First-principles data

formula & case & method & remark & IR intensity per cell summed over both in-plane directions [km/mol] \\
\hline
OH-terminated amorphous SiO2 (4.1 OH nm⁻²) & band of the bend of CH bonded to two C and Hf (mixed with the C-C stretch of CH bonded to two C and Hf; the 4th highest in wavenumber of 6 such; 2 modes per cell) at the reacting site before the step O-H* + (O)2Hf(C5H5)(NMe2)* → (O)3Hf(C5H5)* + HNMe2 (earlier: HfCp(NMe2)3 binds at O-H and loses NMe2 as HNMe2, then the grafted group loses NMe2 as HNMe2 to another O-H), 1.5 nm² cell & DFT-PBEsol & not checked against measurements; one small patch, and a learned potential made the glass; rough, from few k-points & 46 \\